HSE run on NaCuF5 [C2/c, no. 15] finished: computed electronic band gap = 2.4 eV
HSE run on Mg2As [I4/mmm, no. 139] finished: computed electronic band gap = 0.0 eV
HSE run on CoU2F10·8H2O [P21/c] finished: computed electronic band gap = 3.5 eV
r²SCAN run on Ti4Rh3 [R-3, no. 148] finished: computed electronic band gap = 0.0 eV
HSE run on FrVBr3 [P63/mmc, no. 194] finished: computed electronic band gap = 4.1 eV
HSE run on NaNpTaO6 [P-31c] finished: computed electronic band gap = 3.6 eV
r2SCAN+rVV10 run on Cs2CuPuI6 [C2/m, no. 12] finished: computed electronic band gap = 0.9 eV
HSE run on Y3CSe2 [Fddd, no. 70] finished: computed electronic band gap = 0.0 eV
HSE run on NaSr3Sb2H [Immm] finished: computed electronic band gap = 1.5 eV
r²SCAN run on CaScMg2Au4 [R-3m, no. 166] finished: computed electronic band gap = 0.0 eV
HSE run on ZnNiAlO4 [C2/c, no. 15] finished: computed electronic band gap = 1.9 eV
r²SCAN run on LaAu2Zn2 [P4/nmm, no. 129] finished: computed electronic band gap = 0.0 eV